Simulation summary

Ti4GeC2P in P-6m2 was studied in PET-OMAD-S (machine-learned potential), where its bulk elastic modulus equals 167 GPa.
Ca2PtO4 (calcium platinum oxide) in Cmmm was studied in SevenNet-l3i5 (machine-learned potential), where its bulk elastic modulus equals 96 GPa.
Mg2YSnN (magnesium yttrium tin nitride) in P4/mmm was studied in GGA-PBEsol, where its bulk elastic modulus equals 87 GPa.
Mg2CdZnSe2S2 in Cm was studied in GGA-PBEsol, where its bulk elastic modulus equals 56 GPa.
LiGeNO in Pmmn was studied in MACE-MPA-0+D3(BJ) (machine-learned potential), where its bulk elastic modulus equals 142 GPa.
Within rev-vdW-DF2, the Sr-Pt-Ga compound SrPt3Ga2 in P6/mmm is found to have a bulk elastic modulus of 133 GPa.
Within PET-MAD-S 1.6 (machine-learned potential), InGaAl3As5 (indium gallium aluminum arsenide) in R3m is found to have a bulk elastic modulus of 64 GPa.
double perovskite Ba2ScSbO6 was studied in r²SCAN, where its bulk elastic modulus equals 155 GPa.